First-principles data

## 3C-SiC (F-43m), Cl on C's site, charge +3, no free-carrier scattering, 1e20 defects/cm³
r²SCAN + T-matrix and Boltzmann transport results
remark: this method missed its lab check on dopants that give free carriers; may not be converged in the phonon mesh
lattice thermal conductivity at 300 K with defect scattering from the mass difference only: 368 W m-1 K-1